Computed values

gas-phase reaction Li(nacnac) → Li + nacnac, nacnac: N,N'-dimethyl-2,4-pentanediiminato by PBE0-D3(BJ) => interatomic distance from lithium to the nitrogen atom of the leaving ligand in the reactant 1.846 angstrom, cumulative Wiberg-Mayer bond order of the leaving ligand to the remaining fragment 0.31, Q_Bader(L), L = leaving ligand, reactant geometry -0.89 e, bond snapping energy (electronic, unrelaxed fragments) 427 kJ mol⁻¹